DFT results

PET-OMat-S (machine-learned potential) run on GaBN2 in R3m finished: frequency of the lowest Γ-point optical mode (negative values denote imaginary frequencies) = 261.4 cm⁻¹